First-principles data

a single Au adatom at a B step (with a triangular microfacet) of Ag(111) was studied in r2SCAN+rVV10 (remark: this method missed its lab check on metal adatoms), where its atomic adsorption energy at the ascending step edge, relative to the free atom (negative if bound) equals -3.768 eV.